DFT results

| Compound | Symmetry | System | Functional | Result |
|---|---|---|---|---|
| MnCu4ZnAl2 | P4/mmm | Cd dopant on an Al site (Cd(Al)) (next to 8 Cu and 4 Mn), 1/8 substitution | PBEsol | lattice constant a 3.995 Å; lattice constant c 6.366 Å; mean dopant-site bond length (CN = 12) 2.713 Å; relative change in volume per atom 1.599 % |
| Se18S8I | C2 | middle pair | r²SCAN+D3(BJ) | E_int of the pair (< 0 for attraction) -0.316 eV |